Simulation summary

SiO2(0001) (α-quartz, 9.7 geminal silanols/nm²), surface O atom (bonded to Si, and to Sn of the adsorbate; accepting an H bond from O; 0.1 Å above the adsorbate-free surface's top heavy atom) beside reacted Sn(NMe2)4 (turned into C8H26N4Sn (with H2 from the slab, on O)), θ = 0.70 nm⁻² / PBEsol ΔSCF on r2SCAN+rVV10 geometries (remark: its lab check passed, but had no case like this; other products may be lower) / BE(O 1s) relative to E_vac of the surface prior to adsorption (single-line experimental calibration): 537.23 eV / O 1s chemical shift referenced to the substrate's own O 1s line: -0.75 eV